DFT results

r2SCAN run on zinc-blende InBi finished: formation energy from the elements = -0.09 eV atom⁻¹
r2SCAN+U run on CrRuO₄ [P2₁/c] finished: formation energy from the elements = -1.70 eV atom⁻¹
r2SCAN+D4 run on ordered Ge₀.₅Si₀.₅F₄ [P4̄3m] finished: formation energy from the elements = -2.97 eV atom⁻¹
r2SCAN run on Na7NbSiSe8 [P-4] finished: formation energy from the elements = -1.11 eV atom⁻¹